Calculated properties

When Mg3Zn4O7 (space group R3m, No. 160) (R3m order with 14% unlike pairs) is calculated with LAK (remark: doubtful: it includes the strain energy of another functional's geometry), the total energy with respect to the R3m configuration with 29% unlike-atom pairs is 2.945 meV per atom. We ran WC on In4Ga3As7 (space group R3m, No. 160) (R3m order with 43% unlike pairs) (remark: doubtful: it includes the strain energy of another functional's geometry) and found that its total energy with respect to the R3m configuration with 29% unlike-atom pairs is 0.500 meV per atom.